Computed values

Fe2Ge, thin film exposing the (10-10) face, thickness ≈ 11 Å | r2SCAN meta-GGA | mean density of states in a window of roughly ±0.2 eV centred on EF 0.605 states/eV per atom | DOS spin polarization near EF -48.61 % | highest spin magnetic moment among all atomic sites 2.788 μ_B
LaCoPdP2, thin film exposing the (110) face, ~8 Å thick ({100} of the parent tetragonal lattice) | LDA (VWN) | mean density of states in a window of roughly ±0.2 eV centred on EF 0.649 states/eV per atom
orthorhombic CaAuIn [Pnma], (100) surface, 7.3 Å thick | v2-sregTM | mean density of states in a window of roughly ±0.2 eV centred on EF 0.617 states/eV per atom
tetragonal Ti2TaCo3 [P4/mmm], (101) surface, 8.2 Å thick | r2SCAN+rVV10 | mean density of states in a window of roughly ±0.2 eV centred on EF 0.794 states/eV per atom
ordered W0.5Mo0.5Ge2, thin film exposing the (110) face, roughly 9 Å in thickness, outermost Mo sites occupied by V | DFT (PBEsol) | mean density of states in a window of roughly ±0.2 eV centred on EF 0.723 states/eV per atom | DOS spin polarization near EF -12.99 % | highest spin magnetic moment among all atomic sites 1.258 μ_B
PdNi3 [P4/mmm], (110) surface, 5.5 Å film | mBEEF | mean density of states in a window of roughly ±0.2 eV centred on EF 1.051 states/eV per atom | DOS spin polarization near EF -75.13 % | highest spin magnetic moment among all atomic sites 0.967 μ_B
La3PdSn3Ge2 [P-62m] | DFT (PBEsol) | mean density of states in a window of roughly ±0.2 eV centred on EF 0.572 states/eV per atom
La3Zn2Al [P4/mmm], (110) surface, 10.4 Å film | HSE06 hybrid DFT | mean density of states in a window of roughly ±0.2 eV centred on EF 0.702 states/eV per atom
orthorhombic NbPtAu [Cmcm], (001) surface, 4.6 Å thick | r2SCAN meta-GGA | mean density of states in a window of roughly ±0.2 eV centred on EF 0.863 states/eV per atom
tetragonal RhPt2 [I4_1/amd], (001) surface, 11.6 Å thick | HISS | mean density of states in a window of roughly ±0.2 eV centred on EF 1.194 states/eV per atom
tetragonal Au3Ag2 [P4/m], (110) surface, 9.0 Å thick | r2SCAN meta-GGA (remark: doubtful) | mean density of states in a window of roughly ±0.2 eV centred on EF 0.320 states/eV per atom
TaPd2Cu [I4/mmm], (100) surface, 5.8 Å film | r2SCAN+SOC | mean density of states in a window of roughly ±0.2 eV centred on EF 1.102 states/eV per atom
hexagonal hafnium nitride (HfN) [P6_3/mmc], (10-10) surface, 10.8 Å thick | DFT (PBEsol) | mean density of states in a window of roughly ±0.2 eV centred on EF 0.376 states/eV per atom
hexagonal Mg2PtSn [P6_3/mmc], (0001) surface, 16.9 Å thick | HSE06 hybrid DFT (remark: doubtful) | mean density of states in a window of roughly ±0.2 eV centred on EF 0.260 states/eV per atom
Ni3Bi2Te2, thin film exposing the (001) face, ~12 Å thick, indexed on the ordered crystal's axes | HSE06 hybrid DFT | mean density of states in a window of roughly ±0.2 eV centred on EF 0.465 states/eV per atom
AgZnTe2, thin film exposing the (110) face, roughly 9 Å in thickness, outermost Te sites occupied by Se | SOGGA (remark: doubtful: the cells may differ in a second way, such as a distortion that only some of them made, so their differences needn't come from the stated change) | mean density of states in a window of roughly ±0.2 eV centred on EF 0.564 states/eV per atom
rhombohedral Ni2Cu4Al [R3m] | DFT (PBEsol) | mean density of states in a window of roughly ±0.2 eV centred on EF 0.630 states/eV per atom | highest spin magnetic moment among all atomic sites 0.225 μ_B
HfNiGe [P63mc] | DFT (PBEsol) | mean density of states in a window of roughly ±0.2 eV centred on EF 0.247 states/eV per atom
trigonal Ta10Ge7 [P-31m], (10-10) surface, 13.4 Å thick | DFT (PBEsol) | mean density of states in a window of roughly ±0.2 eV centred on EF 0.599 states/eV per atom
MgLaNi2Ga2 [P-3m1], (11-20) surface, 8.4 Å film | HSE12s | mean density of states in a window of roughly ±0.2 eV centred on EF 0.648 states/eV per atom
NbCo [P63/mmc], (10-10) surface, 8.6 Å film | BEEF-vdW | mean density of states in a window of roughly ±0.2 eV centred on EF 1.298 states/eV per atom
Ta2Nb, thin film exposing the (10-10) face, slab thickness ca. 12 Å, Miller indices {211} in the underlying cubic lattice, V substitution at the outermost Ta positions | DFT (PBEsol) | mean density of states in a window of roughly ±0.2 eV centred on EF 1.198 states/eV per atom | DOS spin polarization near EF -1.20 % | highest spin magnetic moment among all atomic sites 1.493 μ_B
CaFeCoC2 [I-4m2] | r2SCAN meta-GGA | mean density of states in a window of roughly ±0.2 eV centred on EF 0.401 states/eV per atom
CaPd4In2, thin film exposing the (100) face, film thickness ~8 Å, plane indexed on the ordered lattice, Tl replacing the outermost In atoms | HISS (remark: doubtful) | mean density of states in a window of roughly ±0.2 eV centred on EF 0.324 states/eV per atom